Relaxed structures from a DFT study of a Ga vacancy near the interface of HfO2 on GaN(0001)

They can include metastable forms and reference structures, such as a clean host or a free molecule. Learned potentials proposed many of the starting structures, and made any amorphous part.

A periodic cell (Ga74H4Hf36N75O73, charge +2, net moment 1 μB), relaxed in r2SCAN:
262
Lattice="11.4785 0 0 -0.4415 11.47 0 0.3635 -0.1144 23.3649" pbc="T T T"
N 6.72 0.401 0.081
N 8.955 2.592 0.075
N 5.784 3.356 0.084
N 2.567 3.962 0.113
N 10.99 4.718 0.141
N 1.839 7.019 0.123
N 10.256 7.866 0.096
N 1.002 10.243 0.11
N 0.571 1.577 0.176
N 4.897 6.372 0.161
N 7.003 8.627 0.216
N 4.166 9.335 0.219
N 8.02 5.627 0.272
N 9.333 10.916 0.322
N 3.672 0.961 0.373
Ga 4.368 4.543 0.667
Ga 0.561 8.422 0.696
Ga 8.824 9.07 0.711
Ga 8.487 0.834 0.769
Ga 10.74 2.904 0.802
Ga 7.555 3.773 0.764
Ga 1.269 5.262 0.79
Ga 9.85 6.101 0.814
Ga 5.837 10.065 0.848
Ga 2.8 10.581 0.772
Ga 5.397 1.604 0.867
Ga 2.247 2.185 0.885
Ga 6.649 6.854 0.919
Ga 3.543 7.607 0.868
Ga -0.334 11.374 0.978
N 8.471 0.751 2.745
N 7.585 3.804 2.748
N 4.448 4.532 2.719
N 0.527 8.381 2.707
N 8.885 9.124 2.723
N 5.384 1.522 2.806
N 2.273 2.243 2.829
N 10.685 2.997 2.78
N 1.369 5.317 2.76
N 9.786 6.096 2.777
N 3.584 7.604 2.837
N 5.821 9.957 2.809
N 2.737 10.643 2.77
N 6.674 6.84 2.867
N -0.373 11.406 2.879
Ga 4.886 6.303 3.216
Ga 6.719 0.256 3.421
Ga 3.611 0.959 3.4
Ga 0.505 1.738 3.448
Ga 8.915 2.52 3.392
Ga 5.818 3.306 3.372
Ga 2.683 4.044 3.379
Ga 11.096 4.794 3.397
Ga 8.043 5.566 3.409
Ga 1.807 7.101 3.443
Ga 10.237 7.89 3.373
Ga 7.135 8.669 3.395
Ga 0.983 10.131 3.418
Ga 9.312 10.905 3.397
Ga 4.055 9.391 3.456
N 5.824 3.307 5.338
N 6.715 0.238 5.371
N 3.599 0.995 5.359
N 0.502 1.765 5.396
N 8.907 2.521 5.365
N 2.723 4.084 5.351
N 11.096 4.805 5.371
N 8.027 5.577 5.372
N 1.744 7.1 5.372
N 10.207 7.892 5.355
N 7.118 8.636 5.366
N 4.059 9.458 5.385
N 0.944 10.168 5.38
N 9.322 10.925 5.362
Ga 11.534 -0.03 5.99
Ga 8.469 0.738 6.006
Ga 5.369 1.486 5.956
Ga 2.275 2.263 5.97
Ga 10.663 3.038 6.023
Ga 7.595 3.788 5.989
Ga 4.48 4.514 5.962
Ga 1.385 5.351 5.99
Ga 9.818 6.11 6
Ga 6.795 6.883 6.02
Ga 0.507 8.392 5.999
Ga 8.904 9.159 6.018
Ga 5.793 9.917 5.991
Ga 2.714 10.658 5.98
N 3.671 7.557 6.466
N 3.553 7.671 7.662
N 11.53 -0.007 7.949
N 5.38 1.496 7.901
N 2.273 2.287 7.917
N 7.588 3.802 7.94
N 4.486 4.586 7.893
N 2.697 10.694 7.94
N 8.471 0.729 7.964
N 10.668 3.05 8.002
N 1.378 5.331 7.969
N 9.783 6.111 7.971
N 6.68 6.884 7.951
N 0.47 8.407 7.972
N 8.883 9.165 7.981
N 5.813 9.92 7.95
Ga 3.607 1.033 8.537
Ga 5.825 3.257 8.529
Ga 6.709 0.243 8.592
Ga 0.526 1.756 8.601
Ga 8.898 2.502 8.592
Ga 2.716 4.051 8.552
Ga 11.078 4.831 8.649
Ga 8.034 5.577 8.592
Ga 5.03 6.242 8.64
Ga 1.638 7.084 8.642
Ga 4.077 9.598 8.628
Ga 0.923 10.203 8.579
Ga 10.168 7.894 8.658
Ga 7.132 8.689 8.657
Ga 9.353 10.941 8.652
N 5.806 3.269 10.445
N 6.692 0.209 10.532
N 3.636 1.014 10.453
N 2.765 4.042 10.476
N 7.973 5.593 10.528
N 4.871 6.37 10.535
N 4.02 9.417 10.526
N 0.924 10.206 10.504
N 0.56 1.772 10.569
N 8.886 2.487 10.554
N 1.799 7.124 10.56
N 10.18 7.883 10.611
N 7.112 8.687 10.593
N 9.369 10.94 10.614
N 11.101 4.863 10.655
Ga 2.361 2.268 11.142
Ga 10.666 3.03 11.09
Ga 7.544 3.784 11.064
Ga 4.515 4.52 11.143
Ga 0.454 8.467 11.139
Ga 2.688 10.734 11.094
Ga 8.434 0.676 11.194
Ga 5.387 1.502 11.164
Ga 1.466 5.27 11.156
Ga 6.684 6.908 11.165
Ga 3.556 7.667 11.196
Ga 11.569 -0.008 11.274
Ga 9.697 6.123 11.32
Ga 5.773 9.953 11.291
Ga 8.879 9.171 11.367
O 10.586 2.805 12.933
O 7.506 3.67 12.918
O 4.811 4.237 12.944
O 2.075 5.283 12.939
H 8.849 9.241 12.913
O 2.5 11.031 12.865
O 5.35 1.303 12.957
O 2.495 2.4 13.019
O 6.391 6.896 12.976
O 0.626 8.625 12.994
O 0.325 0.09 13.133
O 8.29 0.614 13.106
O 9.22 6.233 13.079
O 3.386 7.866 13.053
O 5.605 9.925 13.127
Hf 8.808 2.47 13.927
Hf 1.524 7.045 13.91
Hf 0.69 1.943 14.003
Hf 6.47 5.106 14.103
Hf 3.918 0.835 14.175
Hf 5.128 8.045 14.193
Hf 3.366 4.353 14.362
Hf 1.227 10.205 14.352
O 4.714 6.038 14.617
O 11.434 5.98 14.673
Hf 6.885 11.09 14.669
Hf 9.43 6.192 15.027
O 6.815 9.006 14.961
O 8.911 4.117 15.064
O 1.882 0.812 15.153
O 1.487 3.426 15.194
O 3.085 10.448 15.161
O 10.455 1.855 15.373
O 2.421 5.921 15.43
O 5.557 0.404 15.545
O 7.753 1.7 15.536
O 3.974 2.547 15.453
O 1.452 8.289 15.48
O 7.429 6.349 15.579
O 6.028 4.101 15.774
O 11.327 10.169 15.808
O 8.551 10.719 15.869
O 4.291 8.38 16.111
O 9.696 7.943 16.231
Hf 0.696 4.95 16.335
Hf 10.705 0.18 16.685
Hf 6.003 2.229 16.715
Hf 7.826 8.826 16.65
Hf 9.36 3.143 16.923
O 9.987 5.262 16.855
Hf 4.191 10.394 16.854
Hf 2.981 7.133 17.014
Hf 2.52 2.214 17.051
O 6.244 10.186 17.104
Hf -0.004 8.598 17.193
O 4.647 5.859 17.309
O 2.425 4.352 17.369
Hf 6.674 5.469 17.422
O 0.841 1.204 17.547
O 0.726 6.603 17.512
O 7.528 3.455 17.594
O 11.388 3.604 17.615
O 3.551 0.516 17.703
O 6.883 7.51 17.914
O 2.062 8.913 17.864
O 9.795 1.438 18.048
O 4.428 2.834 18.1
O 10.641 10.212 18.202
O 6.114 0.921 18.35
O 8.204 9.573 18.657
Hf 3.823 4.731 18.802
O 8.421 5.806 18.811
O 4.441 9.824 18.836
Hf 10.398 5.626 18.864
O 3.075 6.729 19.078
O 10.425 7.659 19.12
Hf 6.388 10.575 19.146
Hf 11.528 2.259 19.194
O 5.867 4.854 19.243
O 2.149 2.698 19.321
Hf 4.31 1.146 19.628
O 10.059 3.717 19.628
Hf 7.921 7.594 19.711
Hf 2.86 8.946 19.715
Hf 9.645 10.484 19.955
O 11.4 0.571 20.322
O 2.355 10.745 20.341
O 8.357 0.169 20.424
O 6.449 8.935 20.442
O 5.704 0.052 20.737
O 5.539 2.505 20.692
O 1.36 5.114 20.689
O 1.346 7.908 20.829
O 3.903 4.709 20.962
O 9.037 8.751 21.008
Hf 6.163 4.403 21.138
O 10.064 5.898 21.07
O 4 7.929 21.131
O 6.886 6.465 21.183
O 11.169 9.87 21.247
O 11.676 2.861 21.285
O 7.932 3.412 21.269
Hf 10.839 7.839 21.295
O 2.96 1.492 21.351
Hf 2.142 3.346 21.425
Hf 2.622 6.444 21.389
Hf 7.083 1.325 21.49
Hf 1.444 -0.051 21.616
Hf 9.987 3.922 21.658
Hf 5.784 8.034 22.042
H 8.283 5.749 22.644
H 3.989 0.945 22.719
H 9.805 10.801 22.675

A periodic cell (Ga74H4Hf36N75O73, charge +2, net moment 1 μB), relaxed in r2SCAN:
262
Lattice="11.4785 0 0 -0.4415 11.47 0 0.3635 -0.1144 23.3649" pbc="T T T"
N 6.686 0.402 0.107
N 8.92 2.591 0.094
N 5.743 3.377 0.12
N 2.549 3.966 0.139
N 1.8 7.011 0.124
N 10.221 7.863 0.095
N 0.984 10.239 0.135
N 0.548 1.576 0.199
N 10.945 4.712 0.156
N 4.856 6.387 0.168
N 6.963 8.631 0.244
N 7.961 5.641 0.301
N 4.133 9.323 0.272
N 9.307 10.919 0.329
N 3.647 0.956 0.409
Ga 4.347 4.578 0.732
Ga 0.526 8.414 0.677
Ga 8.791 9.071 0.703
Ga 8.457 0.834 0.784
Ga 10.707 2.894 0.812
Ga 7.52 3.782 0.784
Ga 1.227 5.254 0.776
Ga 9.798 6.101 0.811
Ga 2.778 10.575 0.791
Ga 5.371 1.624 0.887
Ga 2.224 2.19 0.901
Ga 3.498 7.588 0.888
Ga 5.804 10.066 0.87
Ga 6.582 6.86 0.979
Ga -0.359 11.372 0.985
N 0.47 8.376 2.707
N 8.855 9.136 2.717
N 8.441 0.746 2.76
N 5.36 1.548 2.832
N 10.65 2.977 2.788
N 7.547 3.81 2.768
N 4.42 4.614 2.786
N 1.31 5.296 2.764
N 9.73 6.092 2.774
N 2.734 10.628 2.83
N 2.261 2.244 2.851
N 6.599 6.863 2.912
N 3.467 7.594 2.867
N 5.778 9.954 2.863
N -0.383 11.398 2.89
Ga 6.688 0.272 3.435
Ga 3.6 0.961 3.419
Ga 8.874 2.523 3.405
Ga 5.77 3.351 3.404
Ga 2.667 4.054 3.393
Ga 11.028 4.778 3.387
Ga 7.979 5.582 3.425
Ga 1.689 7.068 3.427
Ga 10.178 7.883 3.361
Ga 7.126 8.672 3.42
Ga 4.03 9.336 3.417
Ga 0.961 10.116 3.416
Ga 9.295 10.907 3.404
Ga 0.488 1.735 3.454
Ga 4.811 6.391 3.458
N 10.204 7.866 5.335
N 6.683 0.244 5.384
N 3.61 0.923 5.378
N 0.507 1.743 5.398
N 8.878 2.531 5.374
N 5.754 3.387 5.369
N 2.677 4.121 5.356
N 11.049 4.803 5.352
N 7.963 5.604 5.382
N 7.185 8.676 5.379
N 0.979 10.071 5.373
N 9.341 10.934 5.364
N 4.778 6.685 5.564
N 4.11 9.067 5.557
Ga 1.322 5.427 5.918
Ga 0.533 8.249 5.927
Ga 8.475 0.744 6.019
Ga 5.36 1.536 5.981
Ga 2.273 2.266 5.976
Ga 10.657 3.027 6.027
Ga 7.559 3.811 6.006
Ga 4.407 4.637 6.029
Ga 9.758 6.095 5.996
Ga 8.95 9.167 6.033
Ga 5.91 9.931 6.048
Ga 2.705 10.601 6.034
Ga 11.116 11.411 5.992
Ga 6.753 6.941 6.055
N 4.019 7.761 6.164
N 3.776 7.69 7.593
N 11.573 -0.016 7.938
N 5.408 1.512 7.912
N 2.306 2.282 7.911
N 7.608 3.811 7.949
N 4.511 4.598 7.936
N 1.416 5.357 7.896
N 0.54 8.377 7.897
N 2.752 10.682 7.946
N 8.503 0.737 7.967
N 10.701 3.055 7.995
N 9.805 6.107 7.955
N 6.747 6.903 7.983
N 8.947 9.167 7.983
N 5.879 9.94 7.967
Ga 3.644 1.024 8.541
Ga 5.836 3.286 8.541
Ga 2.742 4.06 8.528
Ga 1.84 7.121 8.503
Ga 0.965 10.179 8.547
Ga 6.734 0.259 8.606
Ga 0.558 1.756 8.593
Ga 8.922 2.518 8.591
Ga 11.123 4.855 8.618
Ga 8.051 5.592 8.601
Ga 4.995 6.354 8.556
Ga 10.238 7.877 8.631
Ga 4.118 9.472 8.557
Ga 9.391 10.944 8.65
Ga 7.196 8.686 8.674
N 6.725 0.22 10.539
N 3.668 1.021 10.455
N 5.837 3.273 10.454
N 2.785 4.048 10.453
N 8.009 5.596 10.537
N 4.905 6.386 10.5
N 1.869 7.135 10.469
N 4.063 9.413 10.492
N 0.965 10.202 10.471
N 0.591 1.773 10.558
N 8.919 2.495 10.553
N 11.139 4.872 10.624
N 10.233 7.883 10.582
N 7.162 8.694 10.606
N 9.407 10.944 10.606
Ga 2.39 2.28 11.129
Ga 10.702 3.041 11.075
Ga 7.573 3.792 11.063
Ga 4.545 4.548 11.099
Ga 1.502 5.302 11.1
Ga 6.703 6.907 11.148
Ga 0.518 8.45 11.085
Ga 2.735 10.725 11.065
Ga 8.472 0.679 11.185
Ga 5.418 1.512 11.172
Ga 3.599 7.669 11.177
Ga 11.611 -0.014 11.251
Ga 9.736 6.13 11.301
Ga 5.803 9.953 11.27
Ga 8.933 9.168 11.36
O 2.522 11.034 12.842
O 10.607 2.808 12.919
O 7.519 3.676 12.922
O 4.806 4.242 12.916
O 2.068 5.296 12.908
H 8.929 9.24 12.907
O 5.386 1.298 12.968
O 2.51 2.417 13.014
O 6.402 6.893 12.971
O 3.4 7.866 13.04
O 0.664 8.618 12.951
O 0.352 0.086 13.114
O 8.321 0.608 13.097
O 9.268 6.253 13.064
O 5.628 9.926 13.113
Hf 8.825 2.472 13.91
Hf 1.528 7.043 13.898
Hf 0.7 1.939 13.99
Hf 6.448 5.099 14.092
Hf 3.934 0.828 14.165
Hf 5.134 8.039 14.178
Hf 3.348 4.344 14.318
Hf 1.241 10.202 14.323
O 4.706 6.03 14.606
Hf 6.886 11.093 14.638
O 11.44 5.986 14.681
Hf 9.43 6.195 15.011
O 6.812 9.013 14.964
O 1.902 0.813 15.141
O 8.959 4.109 15.056
O 3.096 10.44 15.143
O 1.483 3.423 15.194
O 10.468 1.841 15.36
O 3.982 2.548 15.436
O 2.422 5.909 15.421
O 5.566 0.392 15.549
O 7.757 1.705 15.518
O 1.448 8.294 15.463
O 7.43 6.33 15.566
O 6.04 4.094 15.776
O -0.139 10.18 15.789
O 8.544 10.726 15.872
O 4.29 8.367 16.104
O 9.696 7.951 16.22
Hf 0.694 4.954 16.335
Hf 10.707 0.178 16.676
Hf 6.013 2.221 16.708
Hf 7.827 8.839 16.65
Hf 9.365 3.141 16.91
O 9.974 5.277 16.86
Hf 4.186 10.377 16.85
Hf 2.532 2.209 17.024
Hf 2.985 7.118 17.008
O 6.231 10.167 17.127
Hf 0.002 8.599 17.161
O 4.647 5.85 17.312
O 2.414 4.343 17.375
Hf 6.675 5.458 17.417
O 0.845 1.22 17.539
O 0.738 6.613 17.499
O 7.538 3.446 17.591
O 11.371 3.624 17.633
O 3.55 0.51 17.694
O 2.075 8.911 17.847
O 6.894 7.5 17.905
O 9.804 1.436 18.042
O 4.427 2.827 18.089
O 10.639 10.2 18.192
O 6.113 0.922 18.364
O 8.196 9.57 18.665
Hf 3.82 4.718 18.801
O 8.4 5.784 18.833
O 4.425 9.832 18.847
Hf 10.373 5.606 18.867
O 3.073 6.722 19.086
O 10.406 7.636 19.13
Hf 11.531 2.259 19.193
O 5.862 4.838 19.247
Hf 6.375 10.568 19.155
O 2.161 2.697 19.342
Hf 4.3 1.139 19.621
O 10.048 3.699 19.645
Hf 7.905 7.586 19.713
Hf 2.845 8.943 19.709
Hf 9.639 10.476 19.95
O 11.396 0.565 20.314
O 2.326 10.741 20.332
O 8.349 0.161 20.439
O 6.433 8.921 20.446
O 5.689 0.044 20.747
O 5.519 2.495 20.705
O 1.34 5.111 20.714
O 1.329 7.905 20.825
O 3.889 4.705 20.965
O 9.021 8.747 21.01
Hf 6.141 4.394 21.146
O 10.042 5.883 21.088
O 6.861 6.459 21.196
O 3.978 7.948 21.15
O 11.675 2.852 21.297
O 7.908 3.4 21.288
Hf 10.82 7.825 21.284
O 11.153 9.863 21.256
O 2.947 1.474 21.376
Hf 2.142 3.339 21.427
Hf 2.61 6.442 21.385
Hf 7.066 1.312 21.498
Hf 1.427 -0.052 21.614
Hf 9.971 3.909 21.666
Hf 5.766 8.02 22.053
H 8.211 5.759 22.674
H 9.778 10.816 22.682
H 3.961 0.932 22.752

A periodic cell (Ga74H4Hf36N75O73, charge +2, net moment 1 μB), relaxed in r2SCAN:
262
Lattice="11.4785 0 0 -0.4415 11.47 0 0.3635 -0.1144 23.3649" pbc="T T T"
N 6.716 0.409 0.097
N 8.948 2.593 0.099
N 5.778 3.352 0.103
N 2.564 3.955 0.119
N 4.908 6.348 0.086
N 1.815 7.009 0.078
N 10.246 7.864 0.101
N 0.995 10.243 0.117
N 0.557 1.572 0.202
N 10.976 4.717 0.162
N 6.995 8.624 0.215
N 4.169 9.348 0.198
N 8.008 5.629 0.282
N 9.321 10.914 0.338
N 3.67 0.964 0.385
Ga 4.366 4.547 0.689
Ga 0.554 8.418 0.662
Ga 8.815 9.065 0.711
Ga 2.797 10.582 0.738
Ga 8.48 0.837 0.787
Ga 10.731 2.903 0.819
Ga 7.546 3.777 0.781
Ga 1.262 5.254 0.761
Ga 9.833 6.101 0.824
Ga 3.546 7.587 0.753
Ga 5.842 10.07 0.818
Ga 5.394 1.61 0.885
Ga 2.239 2.183 0.888
Ga 6.622 6.849 0.924
Ga -0.346 11.369 0.987
N 4.434 4.567 2.724
N 3.575 7.602 2.687
N 0.525 8.375 2.704
N 8.889 9.119 2.732
N 8.46 0.75 2.768
N 5.377 1.533 2.829
N 2.27 2.232 2.84
N 10.677 3.001 2.804
N 7.569 3.811 2.767
N 1.363 5.314 2.762
N 9.768 6.095 2.794
N 5.819 9.954 2.81
N 2.734 10.639 2.768
N 6.644 6.846 2.856
N -0.377 11.398 2.89
Ga 4.85 6.344 3.317
Ga 1.839 7.101 3.284
Ga 4.051 9.355 3.28
Ga 6.703 0.257 3.43
Ga 3.611 0.951 3.404
Ga 8.897 2.529 3.41
Ga 5.791 3.336 3.392
Ga 2.689 4.034 3.383
Ga 11.086 4.802 3.404
Ga 8.007 5.583 3.427
Ga 10.239 7.882 3.376
Ga 7.14 8.654 3.394
Ga 0.977 10.127 3.408
Ga 9.305 10.902 3.409
Ga 0.499 1.735 3.457
N 4.619 6.62 5.348
N 2.213 7.209 5.346
N 3.946 8.99 5.338
N 6.65 0.186 5.384
N 3.612 0.889 5.367
N 0.494 1.754 5.402
N 8.886 2.534 5.384
N 5.759 3.373 5.36
N 2.699 4.027 5.352
N 11.138 4.867 5.384
N 7.95 5.629 5.393
N 10.309 7.87 5.362
N 7.162 8.644 5.362
N 0.951 10.149 5.369
N 9.321 10.919 5.368
N 3.59 7.611 5.596
Ga 8.448 0.722 6.018
Ga 5.354 1.515 5.974
Ga 2.277 2.213 5.984
Ga 10.67 3.053 6.034
Ga 7.556 3.817 6.003
Ga 4.4 4.619 6.006
Ga 1.451 5.323 6.031
Ga 9.774 6.115 6.019
Ga 6.632 6.932 6.034
Ga 0.584 8.396 6.041
Ga 8.941 9.141 6.028
Ga 5.817 9.842 6.02
Ga 2.701 10.573 6.011
Ga 11.085 11.435 6.001
N 11.544 -0.033 7.95
N 5.377 1.508 7.906
N 2.291 2.247 7.923
N 7.574 3.805 7.945
N 4.466 4.641 7.93
N 5.759 9.866 7.949
N 2.745 10.597 7.94
N 8.455 0.709 7.964
N 10.68 3.056 8.001
N 1.421 5.372 7.975
N 9.759 6.103 7.974
N 6.599 6.887 7.971
N 0.563 8.347 7.978
N 8.909 9.138 7.981
Ga 3.628 0.968 8.539
Ga 5.794 3.3 8.535
Ga 6.671 0.209 8.587
Ga 0.531 1.743 8.603
Ga 8.888 2.504 8.582
Ga 2.727 4.032 8.564
Ga 11.1 4.862 8.646
Ga 7.973 5.598 8.59
Ga 0.944 10.17 8.585
Ga 4.808 6.435 8.652
Ga 1.944 7.138 8.666
Ga 10.224 7.865 8.657
Ga 7.135 8.658 8.654
Ga 4.025 9.302 8.653
Ga 9.354 10.923 8.652
N 6.694 0.194 10.522
N 3.639 0.991 10.452
N 8.889 2.482 10.543
N 5.802 3.259 10.451
N 2.762 4.028 10.488
N 7.972 5.591 10.528
N 0.934 10.191 10.506
N 0.561 1.759 10.565
N 11.109 4.857 10.645
N 4.87 6.358 10.602
N 1.81 7.113 10.63
N 10.196 7.877 10.604
N 7.12 8.677 10.592
N 4.03 9.398 10.586
N 9.376 10.932 10.607
Ga 2.366 2.253 11.137
Ga 10.67 3.025 11.076
Ga 7.543 3.781 11.051
Ga 4.521 4.521 11.148
Ga 0.468 8.446 11.147
Ga 2.705 10.711 11.101
Ga 8.437 0.669 11.174
Ga 5.391 1.49 11.157
Ga 1.47 5.268 11.166
Ga 6.672 6.894 11.168
Ga 11.575 -0.021 11.272
Ga 9.7 6.116 11.305
Ga 3.567 7.65 11.27
Ga 5.777 9.941 11.292
Ga 8.886 9.157 11.356
O 10.596 2.806 12.923
O 7.512 3.669 12.909
H 8.866 9.236 12.903
O 2.495 11.033 12.87
O 5.363 1.281 12.953
O 2.5 2.386 13.018
O 4.815 4.22 12.959
O 2.08 5.274 12.961
O 6.416 6.896 12.997
O 0.622 8.633 13.01
O 0.327 0.092 13.134
O 8.301 0.616 13.088
O 9.245 6.234 13.071
O 3.386 7.884 13.128
O 5.636 9.928 13.138
Hf 8.816 2.474 13.909
Hf 1.528 7.05 13.914
Hf 0.698 1.947 13.997
Hf 6.471 5.095 14.1
Hf 3.921 0.834 14.169
Hf 5.153 8.035 14.213
Hf 3.371 4.36 14.367
Hf 1.23 10.207 14.352
O 4.719 6.033 14.625
Hf 6.883 11.096 14.638
O 11.439 5.983 14.685
Hf 9.43 6.199 15.017
O 6.827 9.017 14.976
O 8.917 4.119 15.052
O 1.882 0.818 15.16
O 1.487 3.427 15.206
O 3.086 10.455 15.169
O 10.459 1.865 15.374
O 3.982 2.544 15.45
O 2.423 5.931 15.447
O 5.565 0.401 15.544
O 7.75 1.708 15.515
O 1.447 8.29 15.496
O 7.432 6.336 15.574
O 6.029 4.103 15.785
O 11.328 10.178 15.811
O 8.554 10.742 15.866
O 4.302 8.387 16.129
O 9.701 7.953 16.228
Hf 0.7 4.962 16.34
Hf 10.709 0.193 16.684
Hf 6.014 2.23 16.702
Hf 7.847 8.863 16.654
O 9.982 5.266 16.849
Hf 9.367 3.153 16.907
Hf 4.198 10.402 16.855
Hf 2.529 2.214 17.035
Hf 2.986 7.148 17.02
O 6.246 10.19 17.126
Hf -0.003 8.606 17.183
O 4.657 5.875 17.319
O 2.428 4.346 17.373
Hf 6.691 5.471 17.421
O 0.84 1.23 17.547
O 0.712 6.608 17.536
O 7.54 3.452 17.588
O 3.552 0.522 17.704
O 11.382 3.643 17.651
O 6.919 7.515 17.902
O 2.068 8.921 17.869
O 9.805 1.45 18.051
O 4.437 2.839 18.094
O 10.651 10.217 18.209
O 6.114 0.937 18.358
O 8.215 9.601 18.659
Hf 3.839 4.728 18.788
O 8.426 5.784 18.814
O 4.437 9.855 18.849
Hf 10.406 5.606 18.867
O 3.074 6.732 19.089
O 10.363 7.648 19.135
Hf 11.532 2.269 19.198
Hf 6.392 10.594 19.153
O 2.17 2.684 19.333
O 5.876 4.857 19.251
Hf 4.312 1.164 19.621
O 10.056 3.709 19.655
Hf 7.962 7.597 19.683
Hf 2.859 8.979 19.717
Hf 9.642 10.501 19.96
O 11.398 0.583 20.325
O 2.336 10.765 20.343
O 8.356 0.19 20.437
O 6.459 8.935 20.413
O 5.703 0.071 20.747
O 5.533 2.526 20.701
O 1.331 5.109 20.654
O 1.32 7.925 20.796
O 3.885 4.716 20.949
O 9.029 8.774 21.02
O 10.066 5.897 21.089
O 3.993 7.948 21.136
Hf 6.157 4.429 21.152
O 6.917 6.476 21.158
O 11.69 2.862 21.305
O 7.923 3.43 21.293
Hf 2.597 6.448 21.317
Hf 10.821 7.848 21.29
O 11.16 9.884 21.264
O 2.958 1.495 21.38
Hf 2.156 3.351 21.408
Hf 7.075 1.347 21.499
Hf 1.428 -0.028 21.619
Hf 9.986 3.925 21.671
Hf 5.806 8.025 22.001
H 3.99 0.96 22.73
H 8.278 5.746 22.652
H 9.79 10.804 22.691
